NaCl·H2O [Pmma, orthorhombic] | r2SCAN+rVV10 shifted to the HSE06 gap | refractive index at 589 nm for light polarized along a 1.50 | refractive index for 589 nm light polarised parallel to the b-axis 1.55 | refractive index n in the crystallographic c direction at λ = 589 nm 1.56